Calculated properties

[PBE+D3(BJ)] Ga2In2Se3Te (space group P3m1), cadmium-on-gallium substitution (CdGa) (next to 1 In and 3 Se), site fraction 1/8: a-axis lattice constant = 4.016 Å, c lattice constant = 16.13 Å, average nearest-neighbor distance at the 4-coordinate dopant site = 2.677 Å, change in average atomic volume = -0.059 %
[PBE] AlGa2ScO6 (space group R3), magnesium-on-gallium substitution (MgGa) (site 2 of 2), site fraction 1/8: a-axis lattice constant = 5.084 Å, c lattice constant = 13.70 Å, average nearest-neighbor distance at the 6-coordinate dopant site = 2.089 Å, change in average atomic volume = 0.397 %